First-principles data

[vdW-DF3-opt2] NaCl-type tin monosulfide: E_f = -0.5 eV/atom [measured: SnS (Pnma): formation enthalpy = -100 kJ/mol (298 K)]
[r2SCAN+rVV10] selenium dioxide (space group Pbca): E_f = -0.7 eV/atom [measured: SeO2 (P42/mbc): formation enthalpy = -230 kJ/mol (298 K)]
[r2SCAN meta-GGA] BaZn(CO₃)₂ (space group R3̄c): E_f = -2.0 eV/atom
[r2SCAN+rVV10] anatase-type tin dioxide: E_f = -1.9 eV/atom [measured: SnO2 (P42/mnm): formation enthalpy = -577.6 kJ/mol (298 K)]
[r2SCAN+rVV10] YAl₂AsSe₆ (space group P1): E_f = -1.0 eV/atom
[r2SCAN meta-GGA] K₂Ta₂WO₉ (space group P31m): E_f = -2.8 eV/atom
[rev-vdW-DF2] Sr2N (space group R-3m): E_f = -0.7 eV/atom
[HSE06 hybrid DFT] ZnGeN2 (space group P-4m2): E_f = -0.2 eV/atom
[r2SCAN+D4] BiPtI (space group P-3m1), no spin: E_f = -0.2 eV/atom
[r2SCAN meta-GGA] NaSnAsTe (space group Pca2₁): E_f = -0.5 eV/atom
[r2SCAN meta-GGA] CaY₂Al₂ (space group Cmmm): E_f = -0.3 eV/atom
[r2SCAN+rVV10] Th₂O₃Se (space group P4/nmm): E_f = -3.8 eV/atom
[r2SCAN meta-GGA] Re2BeSi (space group Fm-3m): E_f = 0.0 eV/atom
[r2SCAN meta-GGA] K₃Lu₂Zn₅Ge₅ (space group P6̄m2): E_f = -0.4 eV/atom
[r2SCAN+rVV10] La₃SnB (space group Pm3̄m): E_f = -0.5 eV/atom
[r2SCAN meta-GGA] Ho₂TaNbC₄ (space group Imma): E_f = -0.6 eV/atom
[r2SCAN meta-GGA] Tl6TeO12 (space group R-3): E_f = -0.9 eV/atom
[r2SCAN meta-GGA] KCu₂As (space group P4/nmm): E_f = -0.3 eV/atom
[r2SCAN meta-GGA] HoAg2Ga (space group F-43m): E_f = -0.3 eV/atom
[r2SCAN+rVV10] Cs6Ca5In4Cl20 (space group P1): E_f = -2.2 eV/atom
[r2SCAN meta-GGA] LiZnI₅ (space group Cm): E_f = -0.7 eV/atom
[r2SCAN+rVV10] cesium dibromoiodide (space group Pnma): E_f = -1.1 eV/atom
[r2SCAN+rVV10] SiB₂O₅ (space group R32): E_f = -2.7 eV/atom
[DFT (PBEsol)] HfW₂B₄ (space group Immm): E_f = -0.7 eV/atom